Computed values

Crystal, Space group, Theory, Result
monoclinic Na3Ag2IrO6, "C2/m, no. 12", r2SCAN, EFG Vzz (Ir) 1.99 ×10²¹ V/m²; η of the EFG at Ir 0.11; unsigned quadrupole coupling constant (QCC) of Ir 39.3 MHz; highest ν_NQR(Ir) 19.7 MHz
triclinic C11H10AuCl4N, "P-1, no. 2", r²SCAN+rVV10, EFG Vzz (Au) 2.87 ×10²¹ V/m²; η of the EFG at Au 0.94
orthorhombic ZrCuAu2, "Pmmn, no. 59", r2SCAN, EFG Vzz (Au) 8.97 ×10²¹ V/m²; η of the EFG at Au 0.22; unsigned quadrupole coupling constant (QCC) of Au 119 MHz; highest ν_NQR(Au) 59.8 MHz
trigonal CaRuIrP2, "P3221, no. 154", r2SCAN, EFG Vzz (Ir) 7.11 ×10²¹ V/m²; η of the EFG at Ir 0.12; unsigned quadrupole coupling constant (QCC) of Ir 140 MHz; highest ν_NQR(Ir) 70.4 MHz
Ba4Mg3Zn2, C2/m, r2SCAN, EFG Vzz (Zn) 1.36 ×10²¹ V/m²; η of the EFG at Zn 0.35; unsigned quadrupole coupling constant (QCC) of Zn 4.03 MHz; highest ν_NQR(Zn) 1.18 MHz
orthorhombic YAuSe2, "Pmn21, no. 31", r²SCAN+rVV10, EFG Vzz (Au) -42.3 ×10²¹ V/m²; η of the EFG at Au 0.07; unsigned quadrupole coupling constant (QCC) of Au 559 MHz; highest ν_NQR(Au) 280 MHz
hexagonal AgAu3, "P63/mmc, no. 194", r2SCAN, EFG Vzz (Au) -3.96 ×10²¹ V/m²; η of the EFG at Au 0.29; unsigned quadrupole coupling constant (QCC) of Au 52.4 MHz; highest ν_NQR(Au) 26.6 MHz
orthorhombic Sr3Au4In, "Immm, no. 71", r2SCAN, EFG Vzz (Au) -30.7 ×10²¹ V/m²; η of the EFG at Au 0.26; unsigned quadrupole coupling constant (QCC) of Au 406 MHz; highest ν_NQR(Au) 205 MHz